First-principles data

- monoclinic Ni₂GaP (P2₁/c, monoclinic), (0 0 1) slab, slab thickness = 7.8 Å: MACE-MPA-0 (machine-learned potential) surface energy σ 1.60 J m-2
- tetragonal Ti₂Ta₂NbRu₅ (P4/mmm, tetragonal), (1 1 0) slab, slab thickness = 8.6 Å: HSE06 (remark: doubtful: it includes the strain energy of another functional's geometry) surface energy σ 2.67 J m-2
- tetragonal WRhPt (I4mm, tetragonal), (1 0 0) slab, slab thickness = 4.1 Å: LDA (remark: doubtful: it includes the strain energy of another functional's geometry) surface energy σ 3.39 J m-2
- NiAu4Zn3 (P4/mmm), (110) surface, 8.8 Å film: AM05 (remark: doubtful: it includes the strain energy of another functional's geometry) surface energy σ 1.36 J m-2